Calculated properties

βII-Li2FeSiO4, Cu_Fe, on 1 of 4 sublattice sites | r²SCAN | energy of substitution 0.89 eV
(001) NiPt surface in I41/amd, t_film = 5.7 Å | HSE06 (remark: doubtful) | electron work function 5.02 eV
Sc3RuCoAl2Ga2 in Pm | r²SCAN | density of states within about 0.4 eV of the Fermi energy 0.519 states/eV per atom | excess enthalpy over a mechanical mixture of P-6 Sc3RuCoGa4 and P-6 Sc3RuCoAl4 -28.16 meV/atom
Sc2GeSe4 in I41/amd, Al_Ge, on 1 of 4 sublattice sites | HSE06 | calculated largest energy gap near the Fermi level 0.812 eV | calculated HOMO-LUMO energy gap ΔEHL 0.000 eV